Computed values

Q: What does rigid-ion Morse (force field) give for SnGeSi2O8 (Pmmm)?
A: The min. optical phonon freq. at Γ (imag. as negative) is -141.4 cm^-1.

Task: estimate the DFT-LDA result for AlNi (R-3m) (-0.8% biaxial strain in the (0001) plane).
Answer: min. optical phonon freq. at Γ (imag. as negative) 204.8 cm^-1

Q: What does GGA-PBE give for CeMg2Si2-type Pd2BaAs2?
A: The min. optical phonon freq. at Γ (imag. as negative) is 74.18 cm^-1.

Task: estimate the PET-MAD-S 1.6 (machine-learned potential) result for Cd2K2PSb (P3m1).
Answer: min. optical phonon freq. at Γ (imag. as negative) 21.98 cm^-1

Task: estimate the PET-MAD-S 1.6 (machine-learned potential) result for WVO5 (I4mm).
Answer: min. optical phonon freq. at Γ (imag. as negative) -205.5 cm^-1

Task: estimate the PET-OMat-S (machine-learned potential) result for Bi2O2Se (I4/mmm) (-0.75% uniaxial strain along [001]).
Answer: min. optical phonon freq. at Γ (imag. as negative) 36.01 cm^-1

Task: estimate the revPBE result for A-La2O3 (-3% biaxial strain in the (0001) plane).
Answer: min. optical phonon freq. at Γ (imag. as negative) 93.03 cm^-1, mean electronic dielectric constant ε_∞ 4.699, n_avg (long-wavelength limit, mean over directions) 2.168 and double refraction (n_e − n_o) -0.070
In experiments on unstrained La2O3 (P-3m1), the electronic permittivity is 4 (from refractive index squared) and the refractive index is 2.03 (at 589 nm).

Task: estimate the GGA-PBE result for a sheet of GaSe.
Answer: min. optical phonon freq. at Γ (imag. as negative) 55.62 cm^-1

Task: estimate the SevenNet-l3i5 (machine-learned potential) result for C40 WSi2.
Answer: min. optical phonon freq. at Γ (imag. as negative) 86.95 cm^-1

Q: What does PET-MAD-S 1.6 (machine-learned potential) give for Al3CuIrMo3 (P3m1)?
A: The min. optical phonon freq. at Γ (imag. as negative) is 91.51 cm^-1.

Q: What does PET-MAD-S 1.6 (machine-learned potential) give for BiCuH4 (R-3m)?
A: The min. optical phonon freq. at Γ (imag. as negative) is -292.3 cm^-1.

Task: estimate the GGA-PBEsol result for Al2NP (R3m).
Answer: min. optical phonon freq. at Γ (imag. as negative) 147.6 cm^-1

Q: What does PET-MAD-S 1.6 (machine-learned potential) give for GaYTe2H2 (Pmm2)?
A: The min. optical phonon freq. at Γ (imag. as negative) is -62.78 cm^-1.

Task: estimate the GGA-PBEsol result for LuH3O3 (P6_3).
Answer: min. optical phonon freq. at Γ (imag. as negative) 111.2 cm^-1, mean electronic dielectric constant ε_∞ 3.533, n_avg (long-wavelength limit, mean over directions) 1.880 and double refraction (n_e − n_o) 0.065

Task: estimate the PBE+D3(BJ) result for rhombohedral Bi2Se3 (R-3m).
Answer: min. optical phonon freq. at Γ (imag. as negative) 43.59 cm^-1

Q: What does PET-OMat-S (machine-learned potential) give for Co2Mn2N (Cmmm)?
A: The min. optical phonon freq. at Γ (imag. as negative) is 107.2 cm^-1.

Q: What does PET-OMAD-S (machine-learned potential) give for GaIn3SbP3 (R3m) (-1.5% biaxial strain in the (0001) plane)?
A: The min. optical phonon freq. at Γ (imag. as negative) is 47.87 cm^-1.

Q: What does r²SCAN give for Sn4C3Ge (P-4m2)?
A: The min. optical phonon freq. at Γ (imag. as negative) is 59.31 cm^-1.

Task: estimate the SevenNet-0 (machine-learned potential) result for NbTiLaNaO6 (F-43m).
Answer: min. optical phonon freq. at Γ (imag. as negative) -180.0 cm^-1

Task: estimate the PBE+D3(BJ) result for trigonal Se (-2.25% uniaxial strain along [11-20]).
Answer: min. optical phonon freq. at Γ (imag. as negative) 127.4 cm^-1

Q: What does r²SCAN give for ThNa2F6 (P-62m)?
A: The min. optical phonon freq. at Γ (imag. as negative) is -56.04 cm^-1, the mean electronic dielectric constant ε_∞ is 2.292, the n_avg (long-wavelength limit, mean over directions) is 1.514 and the double refraction (n_e − n_o) is 0.046.

Q: What does PET-OMAD-S+D3(BJ) (machine-learned potential) give for Al2GaSb3 (P3m1) (+2.4% biaxial strain in the (10-10) plane, other dimensions held)?
A: The min. optical phonon freq. at Γ (imag. as negative) is 44.62 cm^-1.

Task: estimate the PET-OMAD-S (machine-learned potential) result for Nb2VTaS10 (Cm).
Answer: min. optical phonon freq. at Γ (imag. as negative) -101.3 cm^-1

Task: estimate the r²SCAN result for GaAl2As3 (Imm2).
Answer: min. optical phonon freq. at Γ (imag. as negative) 90.46 cm^-1

Task: estimate the MACE-MPA-0 (machine-learned potential) result for Ga2CrMn (Fm-3m).
Answer: min. optical phonon freq. at Γ (imag. as negative) 100.9 cm^-1

Task: estimate the PET-OMat-S (machine-learned potential) result for AlZr3Nb2 (R32).
Answer: min. optical phonon freq. at Γ (imag. as negative) 15.44 cm^-1

Q: What does GGA-PBEsol give for SnSi2CGe2 (I-4m2)?
A: The min. optical phonon freq. at Γ (imag. as negative) is 41.35 cm^-1.

Q: What does MACE-MPA-0+D3(BJ) (machine-learned potential) give for ZnO?
A: The min. optical phonon freq. at Γ (imag. as negative) is 91.22 cm^-1.

Task: estimate the PET-OMat-S (machine-learned potential) result for CuWO3 (Pm-3m).
Answer: min. optical phonon freq. at Γ (imag. as negative) -83.39 cm^-1

Task: estimate the GGA-PBEsol result for ordered Mg0.5Zn0.5Se (R3m).
Answer: min. optical phonon freq. at Γ (imag. as negative) 50.70 cm^-1, mean electronic dielectric constant ε_∞ 6.013 and n_avg (long-wavelength limit, mean over directions) 2.452

Task: estimate the vdW-DF-cx result for SiSn (P63mc).
Answer: min. optical phonon freq. at Γ (imag. as negative) 41.73 cm^-1

Q: What does PET-OMAD-S+D3(BJ) (machine-learned potential) give for Ti3Si3N8 (P-6)?
A: The min. optical phonon freq. at Γ (imag. as negative) is 111.6 cm^-1.